hydroxylated monoclinic HfO2(-111), with 2.3 terminal OH and 2.3 bridging OH per nm², Hf atom (in C9H21HfO3; bonded to 3 O, and to 2 O of the surface) of the adsorbed product of the step O-H* + Hf(OiPr)4 → O-Hf(OiPr)3* + iPrOH, coverage 0.76 per nm² by r2SCAN on r2SCAN+rVV10 geometries (remark: the product may have lower forms) → Bader charge of Hf (ground state) 2.55 e, Bader charge of Hf (with the core hole, counting its charge) 2.69 e, adsorbate's gain of Bader electrons with the core hole (which overstates the charge transfer) 0.40
gas-phase electron-impact dissociative ionization TeOF + e⁻ → F⁺ + TeO + 2e⁻ by CCSD(T)//ωB97X-D3(BJ) (remark: not checked against measurements) → thermochemical threshold energy at 0 K 21.06 eV
perovskite SrTiO3 with 1 Sc for Ti and 1 F for O in 8 formula units, lowest arrangement found, stress-free, space group Cm, pseudocubic axes a ≤ b ≤ c by PBEsol on r2SCAN+rVV10 geometries (remark: not checked against measurements) → mean Born effective charge of Sc along a 5.38 e, mean Born effective charge of Sc along b 5.38 e, mean Born effective charge of Sc along c 3.98 e, mean Born effective charge of O along a -3.13 e, mean Born effective charge of O along b -3.13 e, mean Born effective charge of O along c -2.90 e
Cu(111) under a methylated silica monolayer that faces it with 4 metal-bound oxygens per Si8O12 cell, low-k dielectric model by r2SCAN+rVV10 (remark: not checked against measurements; an idealized interface) → energy gained as the hydroxylated monolayer bonds to the metal and releases H2 (positive if favorable) 0.386 J/m²